Calculated properties

## beta-gallium oxide, nitrogen-tin pair (N_O–Sn_Ga), charge +1, spin 1/2, on the Ga site with 6 O at a mean 2.00 Å and the O site with 3 Ga at a mean 1.87 Å, about Cs symmetry, nucleus: O with 3 Ga at 1.82 to 1.95 Å, 2.93 Å from the atom with the most spin, mean of 2 alike
DD-PBE0 on HSE06 geometries results
isotropic part of the ¹⁷O hyperfine tensor: -1.26 MHz
axial component of the ¹⁷O hyperfine tensor, (A∥ − A_iso)/2: -2.34 MHz
¹⁷O quadrupolar coupling constant CQ: 5.24 MHz
net unpaired spin inside the atomic Voronoi polyhedron: 0.011 electrons

## HfZrO4 (HZO) (Pc), carbon-yttrium pair (C_O–Y_Zr), polar orthorhombic phase, Hf and Zr in alternate (001) planes, charge +2, spin 1/2, on the O site with 2 Hf and 2 Zr at a mean 2.19 Å, about C1 symmetry, nucleus: O with 1 Zr at 2.09 Å, 2 Hf at 2.11 to 2.29 Å and 1 Y at 2.35 Å, 2.77 Å from the atom with the most spin
DD-PBE0 on HSE06 geometries results
isotropic part of the ¹⁷O hyperfine tensor: -13.4 MHz
axial component of the ¹⁷O hyperfine tensor, (A∥ − A_iso)/2: -4.97 MHz
¹⁷O quadrupolar coupling constant CQ: -1.34 MHz
net unpaired spin inside the atomic Voronoi polyhedron: 0.034 electrons

## α-alumina, magnesium-nitrogen pair (Mg_Al–N_O), charge +3, spin 1/2, about C1 symmetry, nucleus: O with 1 N at 1.35 Å and 3 Al at 1.97 to 2.15 Å, 1.35 Å from the atom with the most spin
r2SCAN on HSE06 geometries results
remark: in a test radical the isotropic part was over 25% off the all-electron value
isotropic part of the ¹⁷O hyperfine tensor: -18.5 MHz
axial component of the ¹⁷O hyperfine tensor, (A∥ − A_iso)/2: -19.6 MHz

## monoclinic HfO2 (P21/c), Y on Hf's site next to interstitial Cu, charge +1, spin 1/2, about C1 symmetry, nucleus: O with 1 Cu at 1.90 Å, 2 Hf at 2.13 to 2.14 Å and 1 Y at 2.30 Å, 1.9 Å from the atom with the most spin
PBEsol on HSE06 geometries results
isotropic part of the ¹⁷O hyperfine tensor: -24.6 MHz
axial component of the ¹⁷O hyperfine tensor, (A∥ − A_iso)/2: -18.6 MHz
net unpaired spin inside the atomic Voronoi polyhedron: 0.112 electrons

## monoclinic zirconia (P2_1/c), gallium-vacancy pair (Ga_Zr–V_O), charge 0, spin 1/2, on the O site with 3 Zr at a mean 2.09 Å, about C1 symmetry, nucleus: O with 1 Ga at 2.01 Å and 2 Zr at 2.04 to 2.07 Å, 3.67 Å from the atom with the most spin
DD-PBE0 on HSE06 geometries results
remark: this charge is never the stable one
isotropic part of the ¹⁷O hyperfine tensor: -20.9 MHz
axial component of the ¹⁷O hyperfine tensor, (A∥ − A_iso)/2: -3.63 MHz
¹⁷O quadrupolar coupling constant CQ: -1.41 MHz
net unpaired spin inside the atomic Voronoi polyhedron: 0.043 electrons